Crystal	Space group	System	Theory	Electron affinity [eV]
CaLa2TiO6	P21/c	(10-1) surface, ending in O over O and O, from the bulk band edges	r2SCAN meta-GGA	2.0